DFT results

Compound  System  Method  Remark  Bader charge of C (ground state) [e]  Bader charge of C (with the core hole, counting its charge) [e]  Adsorbate's gain of Bader electrons with the core hole (which overstates the charge transfer)
F-terminated amorphous SiO2 (4.1 F nm⁻²)  C atom (in C3H6O; bonded to 3 H and C; C-C 1.52 Å) of reacted acetone (inserted into a surface Si-O bond), coverage 0.69 × 10¹⁴ cm⁻²  r2SCAN on r2SCAN+rVV10 geometries  one small patch, and a learned potential made the glass; the surface is metastable, as it has a lower form; other products may be lower  0.04  -1.13  0.15